Task: estimate the DFT (r2SCAN) result for Si (Fd-3m) with Ga on 0.781% of the Si sites (3.9×10²⁰ cm⁻³) (periodic array of neutral dopants, at the undoped r2SCAN lattice, no spin-orbit coupling) (remark: not checked against measurements).
Answer: E_VBM − EF (pristine host, rigid bands, equal hole concentration) 0.164 eV and rigid-band DOS at EF of the host at the same p-type carrier concentration 3.6e+21 per eV per cm³

Task: estimate the ωB97M-V//ωB97X-D3(BJ) result for the gas-phase dissociation SiF2(NEt2) → SiF(NEt2) + F (remark: not checked against measurements).
Answer: BDE at 0 K 4.33 eV

Q: What does harmonic transition-state theory on RPBE//rev-vdW-DF2 give for SiH2N(CH3)2_ads → SiHN(CH3)2_ads + H_ads on silicon-terminated TaSi2(10-12)?
A: The decadic logarithm of the forward rate coefficient in s⁻¹ at 200 °C is 9.0, the decadic logarithm of the forward rate coefficient in s⁻¹ at 300 °C is 9.8, the decadic logarithm of the forward rate coefficient in s⁻¹ at 400 °C is 10.3 and the log10(k_rev/s⁻¹) at 300 °C, per site at unit coverages is 10.4.

Q: What does DFT (r2SCAN) give for an O atom (bonded to 2 In and 2 Zn at 1.93 to 2.43 Å) in amorphous InGaZnO4 of low density (5.53 g/cm³) (defect-free, quenched sample 1) (remark: such values missed their lab check; a learned potential made the glass)?
A: The ¹⁷O quadrupolar coupling constant C_Q is 1.82 MHz and the quadrupole asymmetry parameter η is 0.23.

Task: estimate the r²SCAN+rVV10 result for a free-standing (100) slab of tetragonal (P42/nmc) Hf0.5Zr0.5O2 with 8 cation layers (3 H2O adsorbed on each side of the slab per 37 Å² cell, Hf and Zr on alternating planes, indexed to a 3.6 × 3.6 × 5.2 Å bulk cell) (remark: not checked against measurements; it may have no barrier to the lower form; only metastable).
Answer: interlayer relaxation between cation layers 1 and 2 relative to the bulk (numbered from the surface, averaged over both faces) -16.1 %, interlayer relaxation between cation layers 2 and 3 relative to the bulk (numbered from the surface, averaged over both faces) 11.6 %, interlayer relaxation between cation layers 3 and 4 relative to the bulk (numbered from the surface, averaged over both faces) -6.0 % and interlayer relaxation between cation layers 4 and 5 relative to the bulk (numbered from the surface, averaged over both faces) 5.2 %

Q: What does RPBE give for 2-atom Pd cluster on the Co(0001) surface (most favorable adsorption geometry found, cluster unreacted with the surface) (remark: the same calculation in r2SCAN+rVV10 missed its lab check; this method wrongly makes the bulk metal magnetic)?
A: The E_f/atom, referenced to the bulk metal is 0.15 eV.

Task: estimate the HSE06 on r²SCAN geometries result for an In atom (bonded to 4 O; 3.83 Å from the defect) at interstitial H (charge -1; as H on metal; nearest metals In at 1.8 Å, In at 2.0 Å, In at 2.5 Å, In at 3.3 Å and In at 3.7 Å) in amorphous form of In2O3 (remark: such values missed their lab check, which had only other elements; a learned potential made the glass; usually not the lowest form at this charge).
Answer: indium-115 quadrupolar coupling C_Q -293 MHz

Q: What does r²SCAN+rVV10 give for the etch step (*N)2(*NH)SiBr + H2O(g) → (*N)2SiBr(OH)···*NH2 (H2O adding across the Si-N back bond (to *NH)) on β-Si3N4(0001) with a mixed termination of 6.0 NH2 nm⁻² and 6.0 NH nm⁻² (1.50 nm² surface cell)?
A: The ZPE correction to the activation energy from the adsorbed state is -0.09 eV, the zero-point energy correction to the TS energy with respect to the isolated reactants is 0.01 eV and the ΔE_ZPE of adsorption into the pre-reaction state is 0.1 eV.

Task: estimate the DFT (r2SCAN) result for an In atom (bonded to 6 O; 2.35 Å from the defect) at an O vacancy holding one H (charge +1; as H on metal; the missing O was bonded to 3 In and 1 Zn; nearest metals Zn at 1.9 Å, In at 2.2 Å, In at 2.3 Å, In at 2.7 Å and Zn at 3.6 Å) in non-crystalline In–Ga–Zn oxide with [In]:[Ga]:[Zn] = 1:1:2 (remark: such values missed their lab check, which had only other elements; a learned potential made the glass; includes a lasting rearrangement of the glass).
Answer: indium-115 quadrupolar coupling C_Q -187 MHz and quadrupole asymmetry parameter η 0.49

Q: What does HSE06-D3(BJ)//r²SCAN+rVV10 give for the etch step (*Si)3SiH + HBr(g) → (*Si)2SiHBr + *SiH (HBr breaking the Si-Si back bond) on (111) surface of silicon with one H atop every top-layer Si atom (1.15 nm² surface cell) (remark: r2SCAN+rVV10 missed its lab check on barriers)?
A: The Ea from the adsorbed state is 1.64 eV, the energy of the TS referenced to the separated reactants is 1.44 eV, the activation energy of the reverse reaction is 1.53 eV and the effective activation energy Ea,eff (largest uphill climb from any state to a later one) is 1.64 eV.

Task: estimate the r²SCAN+rVV10 result for one Ar atom in organosilicate glass (SiCOH) with 25% of the bridging O atoms replaced by CH2 (Si32C16O48H32 supercell) (deepest energy well in a single cell, centered 2.75 Å from the closest atom of the undisturbed matrix, with a closest contact of 2.84 Å between Ar and H) (remark: not checked against measurements; the glass is a bond-switching model).
Answer: incorporation energy relative to the isolated gas species (negative if bound) -0.27 eV and ZPE term in the dissolution energy 0.01 eV

Task: estimate the LAK on r²SCAN geometries result for an O vacancy (charge +1; the missing O was bonded to 2 In and 2 Zn; nearest metals In at 1.8 Å, Zn at 2.3 Å, In at 2.6 Å, Zn at 3.2 Å and Zn at 3.3 Å) in amorphous ternary oxide containing indium and zinc in a mole ratio of 1 to 3 (remark: not checked against measurements; a learned potential made the glass; it may ionize in a larger cell; this form is never the stable one in HSE06).
Answer: standard deviation σ of the entire In, Ga and H hyperfine pattern in ESR 437.5 mT, standard deviation of the complete electron paramagnetic resonance line shape from hyperfine coupling to all indium, gallium and hydrogen nuclei but the single largest contributor 12.2 mT and participation ratio (PR) of the spin density as a fraction of a roughly 150-atom cell 0.045

Task: estimate the ωB97M-V//PBE0-D3(BJ) result for the gas-phase reaction [AlMe2(OtBu)]2 → 2 AlMe2(OtBu) (remark: not checked against measurements).
Answer: ΔH_298K of dissociation 264.0 kJ/mol, ΔGr at 298 K and 1 bar 189 kJ/mol, ΔGr at 500 K and 1 bar 141 kJ/mol and ΔGr at 700 K and 1 bar 95 kJ/mol

Task: estimate the r²SCAN+rVV10 result for CH2 adsorbed on Ru(0001), with a quarter layer of O in hcp hollows (2×2) (coverage 0.99 per nm², intact).
Answer: sum of the net atomic Bader charges over the adsorbate -0.38 e, work function shift upon adsorption -0.20 eV and modulus of the adsorbate's Hirshfeld-projected spin magnetic moment 0.00 Bohr magnetons

Q: What does r²SCAN+rVV10 give for an inhibitor layer of pivalic acid (bound by tBuCOOH → C5H9O2* + ½ H2) on bare TiN(100) surface (1.78 nm² supercell) (remark: this method missed its lab check on layers' densities and losses; its electronic state is in doubt)?
A: The reaction energy per added molecule from 0 to 0.6 per nm² is -2.63 eV, the reaction energy per added molecule from 0.6 to 1.1 per nm² is -2.69 eV, the reaction energy per added molecule from 1.1 to 1.7 per nm² is -2.74 eV, the reaction energy per added molecule from 1.7 to 2.2 per nm² is -2.78 eV, the reaction energy per added molecule from 2.2 to 2.8 per nm² is -2.82 eV and the reaction energy per added molecule from 2.8 to 3.4 per nm² is -2.32 eV.

Q: What does RPBE//rev-vdW-DF2 give for adsorbed SiClN(CH3)2 on Si-terminated Mo3Si(110) (remark: the same calculation in rev-vdW-DF2 missed its lab check)?
A: The formation energy with gas-phase CH4, NH3, SiH4, HCl and H2 molecules as reference is 0.82 eV.

Q: What does ωB97M-V//ωB97X-D3(BJ) give for formation of the NCO⁻ fragment ion from gas-phase SnCl3(NCO)⁻ by neutral loss of SnCl3 (remark: not checked against measurements)?
A: The ΔE of dissociation at 0 K is 2.51 eV.

Task: estimate the ωB97M-V//ωB97X-D3(BJ) result for the formation of the IrF3⁺/O⁻ ion pair in electron collisions with free IrOF3 molecules (remark: not checked against measurements; unsure, as CCSD(T) disagrees; includes a large, rough spin-orbit shift; a ground state's spin is unsure).
Answer: thermochemical threshold at 0 K 13.07 eV

Q: What does PBE0-D3(BJ)//ωB97X-D3(BJ) give for gaseous C6H5Br (name: bromobenzene)?
A: The vertical ionization potential is 8.89 eV and the IP_ad is 8.73 eV.

Task: estimate the transition-state theory on rev-vdW-DF2//r²SCAN+rVV10 result for the reaction HfCl4 → HfCl3* + Cl* (dissociative adsorption) on bare rutile TiO2(110) (1.15 nm² surface cell) (remark: r2SCAN+rVV10 missed its lab check on barriers; sensitive to the slab's thickness).
Answer: log₁₀ of the first-order rate constant for reaction from the adsorbed state, in s⁻¹, at 100 °C 10.4, log₁₀ of the first-order rate constant for reaction from the adsorbed state, in s⁻¹, at 200 °C 11.1, log₁₀ of the first-order rate constant for reaction from the adsorbed state, in s⁻¹, at 300 °C 11.6 and log₁₀ of the first-order rate constant for reaction from the adsorbed state, in s⁻¹, at 400 °C 11.9

Task: estimate the RPBE//r²SCAN+rVV10 result for the reaction Cu(CO)* + CO(g) → Cu(CO)2* at a top Cu atom (originally bonded to 4 Cl) on CuCl2(001) (1.67 nm² cell) (remark: not checked against measurements; a lower magnetic state may exist; an electron also moves, which the equation doesn't show; its electronic state is in doubt).
Answer: energy change on ligand uptake 0.03 eV

Q: What does ωB97X-D3(BJ) give for the transition state of the gas-phase oxidative addition Pt(CH3)2(cod) + Si2H6 → Pt(SiH3)2(CH3)2(cod) (singlet path; cod: 1,5-cyclooctadiene)?
A: The Si–Si distance of the bond being broken is 2.37 Å, the Mayer bond order (MBO) of the Si–Si bond being broken is 0.88, the Pt-Si distance (shorter forming bond) is 2.86 Å, the Pt-Si Mayer bond order (shorter forming bond) is 0.19, the Pt-Si distance (longer forming bond) is 2.87 Å and the Pt-Si Mayer bond order (longer forming bond) is 0.20.

Task: estimate the PBEsol ΔSCF on r²SCAN geometries result for a hafnium–oxygen divacancy (V_Hf–V_O) in monoclinic HfO2 (charge -2, on the O site with 3 Hf at 2.04 to 2.14 Å, atom: Hf with 6 O at 1.92 to 2.25 Å, 2.3 Å from the defect) (remark: such values missed their lab check, which had only other elements; the frozen core may make Hf's shifts 10 to 20% too large).
Answer: Hf 4f binding energy shift with respect to the pristine bulk -0.43 eV

Q: What does CCSD(T)//ωB97X-D3(BJ) give for the gas-phase ion-pair formation e⁻ + GaCl(OEt) → GaCl⁻ + OEt⁺ (rearranged) + e⁻ (remark: not checked against measurements)?
A: The thermochemical threshold at 0 K is 7.64 eV.